Calculated properties

With r²SCAN on HSE06 geometries, we obtain for Y on Al's site next to interstitial H in wurtzite AlN in P63mc (charge 0, spin 1/2, about Cs symmetry, nucleus: Al with 4 N at 1.87 to 1.89 Å, 4.08 Å from the atom with the most spin) (remark: this charge is never the stable one; the isotropic part lacks core polarization) an isotropic hyperfine parameter a for ²⁷Al of 15.7 MHz and an axial part b of the aluminum-27 hyperfine interaction (A∥ = A_iso + 2b) of 1.50 MHz.